Calculated properties

DD-r²SCAN gives Be on Si's site next to Ti on Si's site in 4H-SiC [P63mc] (on the hexagonal site of Si and the quasi-cubic site of Si, net spin 1 μB at charge -1 and 0 μB at charge -2) a mass-weighted atomic displacement between the relaxed -1 and -2 charge states of 1.19 amu^½ Å and a maximum displacement of any atom between the q = -1 and q = -2 geometries of 0.25 Å.
DD-r²SCAN gives the hydrogen–nitrogen complex (H_i–N_O) in bixbyite diindium trioxide (spin magnetic moments of 1 and 0 μB in charge states +3 and +2, respectively, metastable in charge state +2) (remark: it has rearranged away from the named sites; one charge is never the lowest (negative U); the pair isn't bound at some charges) a mass-weighted atomic displacement between the relaxed +3 and +2 charge states of 3.84 amu^½ Å and a maximum displacement of any atom between the q = +3 and q = +2 geometries of 0.36 Å.